DD-PBE0 run on amorphous indium gallium zinc oxide (In:Ga:Zn = 1:2:1 in atomic ratio) with interstitial fluorine, mean over sites, Fermi level at the conduction band minimum, against ½F2 (remark: a learned potential made the glass; not checked against measurements) finished: formation energy (charge -1) = -3.73 eV
RPBE//rev-vdW-DF2 run on AlCl4 adsorbed on the Al/Sc-terminated Al3Sc(111) surface (remark: the same calculation in rev-vdW-DF2 missed its lab check; some starts fell apart, so it may be short-lived) finished: formation energy (against Al(s), HCl(g) and H2(g)) = -4.67 eV
RPBE//rev-vdW-DF2 run on SiH2F adsorbed on Si-terminated PtSi(011) (axes b < a < c) (remark: the same calculation in rev-vdW-DF2 missed its lab check) finished: formation energy (against HF(g), SiH4(g) and H2(g)) = -1.54 eV
rev-vdW-DF2 run on cyclo[CH(SiH2)CHCHCHCH]* on Si-terminated CoSi2(111) (remark: this method missed its lab check) finished: formation energy (against SiH4(g), CH4(g) and H2(g)) = 4.77 eV
RPBE//rev-vdW-DF2 run on adsorbed SiClI2 on Si-terminated Mo3Si(110) (remark: the same calculation in rev-vdW-DF2 missed its lab check) finished: formation energy (against HCl(g), SiH4(g), HI(g) and H2(g)) = -2.91 eV
rev-vdW-DF2 run on CH3C(C)CCH2 adsorbed on Ru/Si-terminated CsCl-type RuSi(110) (remark: this method missed its lab check) finished: formation energy (against CH4(g) and H2(g)) = 5.22 eV
HISS run on H interstitial defect in the vicinity of the nitrided SiO2/4H-SiC{0001} polar-face interface, 1.2 Å into the amorphous SiO2 from interface 2, the C face, (000-1), of 4H-SiC against nitrided SiO2, bonded to 1 N at charge +1, bonded to 1 O at charge -1, Fermi level at the VBM of 4H-SiC, against H2 molecules (remark: one site in one model; the H stays a proton, with its electrons on the stack's own atoms; not checked against measurements) finished: formation energy (charge 0) = 0.70 eV, formation energy (charge -1) = 2.98 eV
RPBE//rev-vdW-DF2 run on Mo(N(CH3)2)4(NH) adsorbed on Mo/N-terminated β-Mo2N(001) (remark: the same calculation in rev-vdW-DF2 missed its lab check) finished: formation energy (against Mo(s), CH4(g), NH3(g) and H2(g)) = 9.97 eV
HSE06 run on amorphous indium zinc oxide (1:1 In:Zn) with one O replaced by N, at an O site originally bonded to Zn at 1.96 Å, In at 2.09 Å, In at 2.14 Å, Zn at 2.22 Å, Fermi level at the conduction band minimum, against ½N2 and ½O2 (remark: a learned potential made the glass; not checked against measurements, and a related check on crystals missed; one site in one model) finished: formation energy (charge -1) = 4.39 eV
optB88-vdW//rev-vdW-DF2 run on adsorbed CH3N(CH3)CH2CHN(CH2)CH3 on Si-terminated NiSi2(111) (remark: the same calculation in rev-vdW-DF2 missed its lab check) finished: formation energy (against CH4(g), NH3(g) and H2(g)) = 5.08 eV
rev-vdW-DF2 run on ring-C6 adsorbed on Mo(321), ring-C6: a ring of bare carbon atoms (remark: this method missed its lab check) finished: formation energy (against CH4(g) and H2(g)) = 8.22 eV
rev-vdW-DF2 run on Ir(C2H4) adsorbed on Ir(111) precovered with 3.9 CO per nm², 1.03 nm² cell (remark: this method missed its lab check on clean surfaces) finished: formation energy (against Ir(s), CH4(g) and H2(g)) = 2.33 eV, change in adsorption energy from the clean surface (positive if weaker) = 0.22 eV
optB88-vdW//rev-vdW-DF2 run on CH2CHCH2 adsorbed on the Ni/Si-terminated NiSi(111) surface (remark: the same calculation in rev-vdW-DF2 missed its lab check) finished: formation energy (against CH4(g) and H2(g)) = 1.16 eV
rev-vdW-DF2 run on CH3CC adsorbed on the Co/Si-terminated CoSi(100) surface (remark: this method missed its lab check) finished: formation energy (against CH4(g) and H2(g)) = 3.52 eV
r2SCAN+rVV10//rev-vdW-DF2 run on Hf(CH3)2 adsorbed on the Hf/N-terminated HfN(100) surface (remark: the same calculation in rev-vdW-DF2 missed its lab check) finished: formation energy (against Hf(s), CH4(g) and H2(g)) = 0.41 eV
r2SCAN+rVV10//rev-vdW-DF2 run on CHNH adsorbed on Si-terminated IrSi(011) (axes b < a < c) (remark: the same calculation in rev-vdW-DF2 missed its lab check) finished: formation energy (against CH4(g), NH3(g) and H2(g)) = 0.89 eV